Mo (space group Im-3m, No. 229), randomly distributed substitutional Ga on Mo sites, 12.0 per 100 lattice sites; DFT (PBEsol); mass per unit volume: 10.2 g cm⁻³; relative volume difference from the pristine crystal with the same number of sites (uncertain by 0.5 percentage points or more): -0.8 %
Zr4Al3 (space group P6/mmm, No. 191), randomly distributed substitutional Al on Zr sites, 6.2 per 100 lattice sites, or 11% of the Zr sites; DFT (PBEsol); mass per unit volume: 5.24 g cm⁻³; relative volume difference from the pristine crystal with the same number of sites (uncertain by 0.5 percentage points or more): -1.6 %
ZnO (wurtzite), Na content 25% and In content 25% of cation sites, stress-free, one quasi-random Zn24Na12In12O48 cell; r²SCAN+rVV10; mass per unit volume: 5.300 g cm⁻³; effective polar-mode frequency perpendicular to the c-axis: 313 cm⁻¹; effective polar phonon frequency along the c axis: 259 cm⁻¹
Al3Sc (space group Pm-3m, No. 221), randomly distributed substitutional Zr on Sc sites, 2.9 per 100 lattice sites, or 12% of the Sc sites; DFT (PBEsol); mass per unit volume: 3.23 g cm⁻³; relative volume difference from the pristine crystal with the same number of sites (uncertain by 0.5 percentage points or more): -0.3 %
polar orthorhombic (Pca21) HfO2 with Sr on 6.25% of the cation sites and Ta on 12.5% of the cation sites, stress-free, one quasi-random Hf26Ta4Sr2O64 cell; r²SCAN+rVV10; mass per unit volume: 10.142 g cm⁻³; effective frequency of the polar phonons: 288 cm⁻¹
Hf0.5Zr0.5O2 in the monoclinic P21/c phase with cation-site fractions of 6.25% La and 6.25% Gd and a compensating O-site vacancy fraction of 3.12%, stress-free, one quasi-random Hf14Zr14La2Gd2O62 cell; r²SCAN+rVV10; mass per unit volume: 7.826 g cm⁻³; effective frequency of the polar phonons: 323 cm⁻¹
TiN (space group Fm-3m, No. 225), randomly distributed substitutional Cu on Ti sites, 12.0 per 100 lattice sites, or 24% of the Ti sites; DFT (PBEsol); mass per unit volume: 5.74 g cm⁻³; relative volume difference from the pristine crystal with the same number of sites (uncertain by 0.5 percentage points or more): 1.8 %
tetragonal (P42/nmc) ZrO2 doped with 6.25 at.% Sn (cation basis), clamped to the polar phase's (111) plane at +2% biaxial strain, in its own lowest orientation, one quasi-random Zr30Sn2O64 cell; r²SCAN+rVV10 (remark: the tetragonal cell is distorted, and is tetragonal only on average); mass per unit volume: 6.047 g cm⁻³; effective frequency of the polar phonons: 198 cm⁻¹
solid Hf(C15H39N4Si3)(Me) (C15H39N4Si3 has SMILES C[Si](C)(C)[N-]CCN(CC[N-][Si](C)(C)C)CC[N-][Si](C)(C)C), molecular crystal, space group Pbca, 8 formula units per primitive cell, hypothetical packing copied from the Zr analogue; rev-vdW-DF2; volumetric mass density: 1.477 g cm⁻³; length of the shortest crystallographic axis: 15.778 Å; second-longest unit-cell edge: 17.580 Å; largest of the lattice parameters a, b and c: 17.940 Å
solid Gd(C5Me5)2(C6H8N) (C6H8N has SMILES Cc1ccc(C)[n-]1), molecular crystal, space group P21/c, 4 formula units per primitive cell, hypothetical packing copied from the Y analogue; rev-vdW-DF2; volumetric mass density: 1.529 g cm⁻³; lattice constant along the unique axis: 15.171 Å
solid Nb2(OiPr)8(OMe)2, molecular crystal, space group P-1, 1 formula unit per primitive cell, hypothetical packing copied from the Ta analogue; rev-vdW-DF2; volumetric mass density: 1.327 g cm⁻³; lowest optic mode frequency at the Brillouin-zone centre: 31 cm⁻¹
carbon-doped Hf0.5Zr0.5O2, monoclinic P21/c polymorph, 3.12% anion-site substitution, 3.12% of O sites vacant as compensation, stress-free, one quasi-random Hf16Zr16C2O60 cell; r²SCAN+rVV10; mass per unit volume: 7.884 g cm⁻³; effective frequency of the polar phonons: 352 cm⁻¹
Al2Sc (space group Fd-3m, No. 227), randomly located aluminum vacancy defects (V_Al), 5.9 per 100 lattice sites, or 9% of the Al sites; DFT (PBEsol); mass per unit volume: 2.98 g cm⁻³; relative volume difference from the pristine crystal with the same number of sites (uncertain by 0.5 percentage points or more): -1.9 %
solid Ga2(tBu)4(CH5N2)2 (CH5N2 has SMILES C[N-]N), molecular crystal, space group P21/c, 2 formula units per primitive cell, hypothetical packing copied from the Al analogue, an ordered model of a disordered crystal; rev-vdW-DF2; volumetric mass density: 1.290 g cm⁻³; lattice constant along the unique axis: 11.961 Å; lowest optic mode frequency at the Brillouin-zone centre: 25 cm⁻¹
NiAl (space group Pm-3m, No. 221), randomly distributed substitutional Pd on Ni sites, 6.1 per 100 lattice sites, or 12% of the Ni sites; DFT (PBEsol); mass per unit volume: 6.31 g cm⁻³; relative volume difference from the pristine crystal with the same number of sites (uncertain by 0.5 percentage points or more): 3.2 %
t-Hf0.5Zr0.5O2 (space group P42/nmc) with 6.25% of the anion sites occupied by Se, stress-free, one quasi-random Hf16Zr16O60Se4 cell; r²SCAN+rVV10 (remark: the tetragonal cell is distorted, and is tetragonal only on average); mass per unit volume: 8.097 g cm⁻³; effective frequency of the polar phonons: 209 cm⁻¹